| compound | symmetry | system | method | remark | result |
|---|---|---|---|---|---|
| monoclinic C20H8N2S4 | P2_1, #4 | at 3 GPa | rev-vdW-DF2 | doubtful | hole mass (harmonic mean over directions) 1.489 m_e |
| tetragonal Ag2Ca2STeF2 | P4mm, #99 | - | rev-vdW-DF2 | - | hole mass (harmonic mean over directions) 0.660 m_e |
| tetragonal SnCdNaKS4 | I-4, #82 | +2.25% shear strain between [100] and [001] | DFT (r2SCAN) | - | hole mass (harmonic mean over directions) 0.961 m_e; energy relative to the unstrained cell 0.574 meV/atom; shear stress 0.306 GPa |
| monoclinic WMoZr6N12 | Cm, #8 | +1% uniaxial strain along [010] | DFT (PBEsol) | doubtful | hole mass (harmonic mean over directions) 1.569 m_e |
| trigonal Al5InAs3P3 | P3m1, #156 | -0.75% uniaxial strain along [11-20] | GLLB-SC | - | hole mass (harmonic mean over directions) 0.345 m_e |
| brannerite-type zinc metavanadate | - | +1% uniaxial strain along [001] | vdW-DF-cx | - | hole mass (harmonic mean over directions) 1.263 m_e |
| monoclinic Nb4CdCaO12 | C2/m, #12 | -0.5% uniaxial strain along [010] | DFT (PBEsol) | doubtful | hole mass (harmonic mean over directions) 1.338 m_e |
| HfRuBr6 | P-31m | - | rev-vdW-DF2 | doubtful | hole mass (harmonic mean over directions) 5.966 m_e |